Co3Ga4 in R-3m, Fe dopant on a Co site (11-fold site), 1/12 substitution by DFT-PBEsol => lattice parameter along the a axis 4.004 Å, c 19.22 Å, average distance from the dopant site to its 11 nearest neighbors 2.534 Å, relative change in volume per atom 0.293 %
Nb6PtAl in Pm-3, Ga dopant on an Al site, 1/4 substitution by DFT-r2SCAN => lattice parameter along the a axis 5.173 Å, average distance from the dopant site to its 12 nearest neighbors 2.901 Å, relative change in volume per atom -0.130 %
In5P3S3 in Pm by DFT-r2SCAN => lattice parameter along the a axis 4.102 Å, b 12.27 Å, c 5.847 Å
Mo4GaGeC2 in P-6m2 by DFT-r2SCAN => lattice parameter along the a axis 3.108 Å, c 12.70 Å, density 8.596 g/cm3, mean nearest-neighbour distance 2.269 Å, closest atom–atom distance 2.112 Å
Mo2SSe2Te in Cm by r2SCAN+D3(BJ) => lattice parameter along the a axis 27.21 Å, b 3.324 Å, c 5.742 Å
perovskite CaMoO3, Sb dopant on a Ca site, dopant: Sb, 12.5% by DFT-r2SCAN => lattice parameter along the a axis 5.646 Å, b 7.764 Å, c 5.389 Å, average distance from the dopant site to its 8 nearest neighbors 2.564 Å, relative change in volume per atom 0.673 %
MgPd6Zn5 in Cmmm by DFT-r2SCAN => lattice parameter along the a axis 4.115 Å, b 12.38 Å, c 6.668 Å
YBiO3 in C2/c by DFT-HSE06 => lattice parameter along the a axis 10.44 Å, b 6.247 Å, c 10.64 Å
orthorhombic perovskite strontium tin oxide in Pnma by DFT-r2SCAN => lattice parameter along the a axis 5.730 Å, b 8.087 Å, c 5.721 Å; vs experiment: a = 4.03 Å (perovskite, on the paper's own axes)
In2GaAlN4 in I-4, Cd dopant on an In site (site 1 of 2), dopant: Cd, 12.5% by DFT-r2SCAN => lattice parameter along the a axis 4.745 Å, c 9.307 Å, average distance from the dopant site to its 4 nearest neighbors 2.244 Å, relative change in volume per atom 0.370 %
γ-Nb4N3, Ag dopant on a Nb site (5-fold site), 1/20 substitution by DFT-r2SCAN => lattice parameter along the a axis 4.414 Å, c 8.607 Å, average distance from the dopant site to its 5 nearest neighbors 2.471 Å, relative change in volume per atom 0.748 %
Ti2FePd9 in P4/mmm by DFT-r2SCAN => lattice parameter along the a axis 3.884 Å, c 11.66 Å